formula & space group & system & theory & remark & result \\
\hline
Bi4 Hf1 Pt4 Ti2 & I-42m & - & BEEF-vdW & doubtful: it includes the strain energy of another functional's geometry & formation energy -0.44 eV/atom \\
Al4 Ir6 Ta1 V1 & I4/mmm & uniaxial [001] strain of +2.4%, laterally clamped & r²SCAN & without LO-TO splitting & highest zone-center phonon frequency 379 cm-1 \\
Cd1 Pb2 S1 Te2 & P-3m1 & - & PET-OMat-S (machine-learned potential) & - & volume 30.3 Å³/atom \\
ordered Ba$_3$Mg$_{0.5}$Zn$_{0.5}$O$_4$ & R32 & - & LDA & doubtful: it includes the strain energy of another functional's geometry & formation energy -2.62 eV/atom \\
PbZnSSe & P63mc & at 1 GPa & r²SCAN+rVV10 & - & change in volume -2.116 % \\
MgGeAs$_2$ (magnesium germanium arsenide) & Pna2$_1$ & - & r²SCAN+rVV10 & - & formation energy -0.34 eV/atom \\
Sn5Si3 & Cm & - & PET-OMAD-S (machine-learned potential) & - & lowest optical phonon at the zone centre (negative if imaginary) 33.41 cm⁻¹ \\
Ag1 Ca1 Cu1 La1 & F-43m & - & r²SCAN & - & formation energy -0.19 eV/atom \\
Al2 As3 In6 N5 & Cm & - & LDA & doubtful: it includes the strain energy of another functional's geometry & formation energy -0.27 eV/atom \\
ordered Mg$_{0.25}$Zn$_{0.75}$O & Amm2 & - & r²SCAN & - & volume 12.3 Å³/atom \\
SrSc$_2$O$_4$ (strontium scandate) & P2$_1$/m & - & r²SCAN0 & - & calculated band gap 6.76 eV \\
Na1 O4 Os1 Rb1 & I-4 & - & r²SCAN & - & formation energy -1.45 eV/atom \\